Compound	Space group	Functional	Result
tantalum rhodium boride (Ta₃Rh₅B₂)	P4/mbm	PBE	density 13.17 g/cm^3; E_compound − E_competing phases 219 meV/atom; cohesive energy E_c 6.99 eV per atom; electronic DOS g(E_F) 0.74 per eV per atom
BaMg₄GeAs₂	P4/mmm	r²SCAN+rVV10	heat of formation -0.82 eV per atom
TiFe intermetallic	Cmmm	r2SCAN	largest site-resolved magnetic moment 2.14 μ_B; net magnetization 0.18 T; absolute DOS spin polarization at E_F 4 %
cesium gadolinium chloride (Cs₂GdCl₅)	Cmcm	r²SCAN+rVV10	density 3.40 g/cm^3; E_compound − E_competing phases 29 meV/atom; cohesive energy E_c 4.10 eV per atom